Simulation summary

[RPBE] cubic ordered Mg0.5Zn0.5Ag (1 1 0) (space group #225) (remark: relaxed again to a volume 8% larger than its try's): H adsorption energy (RPBE) = 0.21 eV, *CO adsorption energy ΔE from RPBE = -0.18 eV, ΔE(*H) − ΔE(*CO) (GGA-RPBE) = 0.38 eV
[DD-RSH-CAM, with the vacuum from r2SCAN+rVV10] triclinic Hg4Se3S5O28 (0 1 0) (space group #1): E_vac − E_VBM (DD-RSH-CAM) = 11.27 eV, DD-RSH-CAM electron affinity = 4.93 eV
[r2SCAN+rVV10] phoenicochroite (Pb2CrO5), (0 0 1) facet, no spin: surface energy = 0.46 J m⁻²
[r²SCAN] hexagonal LaPd2In (11-20) (space group #194): surface energy = 1.09 J m⁻²